Computed values

formula & system & theory & remark & E$_{th}$ (thermochemical, 0 K) [eV] \\
\hline
gas-phase dissociative electron attachment e⁻ + SiHMeCl → SiHCl⁻ + CH3 & - & PBE0-D3(BJ)//ωB97X-D3(BJ) & not checked against measurements & 1.32 \\
polar dissociation of an isolated RhH(PF$_{3}$)$_{4}$ molecule to Rh(PF$_{3}$)$_{4}$⁺ and H⁻ by electron impact & - & ωB97M-V//ωB97X-D3(BJ) & not checked against measurements & 9.31 \\
electron-attachment-induced H$_{2}$O loss from gas-phase CuCl(OH$_{2}$) giving CuCl⁻ & - & B2GP-PLYP-D3(BJ)//ωB97X-D3(BJ) & not checked against measurements & -0.10 \\
gas-phase dissociative electron attachment e⁻ + AlCl(NHtBu) → AlCl⁻ + NHtBu & - & CCSD(T)//ωB97X-D3(BJ) & not checked against measurements & 2.09 \\
gas-phase formation of a rearranged OCH$_{2}$CF$_{3}$⁺ ion via e⁻ + TaCl$_{4}$(OCH$_{2}$CF$_{3}$) → TaCl$_{4}$ + OCH$_{2}$CF$_{3}$⁺ + 2e⁻ & - & ωB97M-V//ωB97X-D3(BJ) & not checked against measurements & 11.71 \\
gas-phase electron-impact dissociative ionization CoOI$_{2}$ + e⁻ → I⁺ + CoOI + 2e⁻ & - & PBE0-D3(BJ)//ωB97X-D3(BJ) & not checked against measurements; includes a large, rough spin-orbit shift; a ground state's spin is unsure; an electronic state is unsure & 11.18 \\
Cl-atom loss on electron ionization of gaseous IrOCl$_{3}$ (products: IrOCl$_{2}$⁺ + Cl + 2 e⁻) & - & CCSD(T)//ωB97X-D3(BJ) & not checked against measurements; some of this molecule's thresholds have a large triples correction & 11.64 \\
gas-phase dissociative ionization e⁻ + HfCl3(dmp) → HfCl3 + dmp⁺ (rearranged) + 2 e⁻ & dmp: 3-dimethylaminopropyl & PBE0-D3(BJ)//ωB97X-D3(BJ) & not checked against measurements & 9.06 \\